| formula | case | functional | remark | log10 γ (reaction probability per gas-phase collision with the surface, no blocking by the layer, 300 °C) |
|---|---|---|---|---|
| MoCl4* → MoCl3* + Cl* on Mo(110) already carrying 7.1 × 10¹⁴ NH/cm² | in-plane cell area 1.12 nm² | harmonic transition-state theory on optB88-vdW//rev-vdW-DF2 | the same calculation in rev-vdW-DF2 missed its lab check on clean surfaces' barriers; the layer has a lower arrangement that the search missed; the barrier may be far too high, as the path may not begin at the reactant's lowest pose; the layer rearranges into a higher form than its reference, and a lower one may exist; the search may have missed a lower arrangement of the layer; may be too fast, as any rise to the separated fragments isn't counted | 0.0 |